{"compound": "gas-phase WClBr₃ fragmenting into WClBr₂ and atomic bromine", "method": "ωB97M-V//ωB97X-D3(BJ)", "remark": "not checked against measurements", "BDE(0 K) [eV]": 3.13}
{"compound": "gas-phase ZnF(OH) fragmenting into Zn(OH) and atomic fluorine", "method": "CCSD(T)//ωB97X-D3(BJ)", "remark": "not checked against measurements", "BDE(0 K) [eV]": 5.38}
{"compound": "the gas-phase dissociation Ga(SiH3)3 → Ga(SiH3)2 + SiH3", "method": "CCSD(T)//ωB97X-D3(BJ)", "remark": "not checked against measurements", "BDE(0 K) [eV]": 2.84}
{"compound": "the gas-phase dissociation TiH(NHMe)3 → TiH(NHMe)2 + NHMe", "method": "B2GP-PLYP-D3(BJ)//ωB97X-D3(BJ)", "remark": "not checked against measurements", "BDE(0 K) [eV]": 3.80}
{"compound": "SnO(OH) + OH dissociation channel of the isolated SnO(OH)₂ molecule", "method": "r2SCAN-D4//ωB97X-D3(BJ)", "remark": "not checked against measurements", "BDE(0 K) [eV]": 2.86}
{"compound": "the gas-phase dissociation CuCl(PH3) → Cu(PH3) + Cl", "method": "CCSD(T)//ωB97X-D3(BJ)", "remark": "not checked against measurements", "BDE(0 K) [eV]": 5.11}
{"compound": "the gas-phase dissociation Rh(hfac) → Rh + hfac", "system": "hfac: hexafluoroacetylacetonato", "method": "PBE0-D3(BJ)//ωB97X-D3(BJ)", "remark": "not checked against measurements; a ground state's spin is unsure; an atom's spin-orbit lowering may be too small", "BDE(0 K) [eV]": 3.65}
{"compound": "gas-phase LuF₂ fragmenting into LuF and atomic fluorine", "method": "B2GP-PLYP-D3(BJ)//ωB97X-D3(BJ)", "remark": "not checked against measurements", "BDE(0 K) [eV]": 5.76}
{"compound": "the gas-phase dissociation WCl2 → WCl + Cl", "method": "ωB97M-V//ωB97X-D3(BJ)", "remark": "not checked against measurements; a ground state's spin is unsure", "BDE(0 K) [eV]": 4.56}
{"compound": "gas-phase dissociation 1,3-C4H6 → CH2CHCHCH + H", "system": "parent molecule: 1,3-butadiene", "method": "B2GP-PLYP-D3(BJ)//ωB97X-D3(BJ)", "remark": "not checked against measurements", "BDE(0 K) [eV]": 4.74}
{"compound": "the gas-phase dissociation In(tBu)2 → In(tBu) + tBu", "method": "ωB97M-V//ωB97X-D3(BJ)", "remark": "not checked against measurements", "BDE(0 K) [eV]": 0.72}
{"compound": "unimolecular gas-phase decomposition of P(CF₃) to P + CF₃", "method": "ωB97M-V//ωB97X-D3(BJ)", "remark": "not checked against measurements", "BDE(0 K) [eV]": 2.72}
{"compound": "gas-phase dissociation SbH2Me → SbH2 + CH3", "method": "r2SCAN-D4//ωB97X-D3(BJ)", "remark": "not checked against measurements", "BDE(0 K) [eV]": 2.18}
{"compound": "gas-phase dissociation HMe-amd → CH3NHCNCH3 + CH3", "system": "parent molecule: N,N'-dimethylacetamidine", "method": "PBE0-D3(BJ)//ωB97X-D3(BJ)", "remark": "not checked against measurements", "BDE(0 K) [eV]": 3.70}
{"compound": "the gas-phase dissociation OsF3 → OsF2 + F", "method": "PBE0-D3(BJ)//ωB97X-D3(BJ)", "remark": "not checked against measurements", "BDE(0 K) [eV]": 3.72}
{"compound": "gas-phase GeCl₂(PH₃) fragmenting into GeCl(PH₃) and atomic chlorine", "method": "PBE0-D3(BJ)//ωB97X-D3(BJ)", "remark": "not checked against measurements", "BDE(0 K) [eV]": 3.88}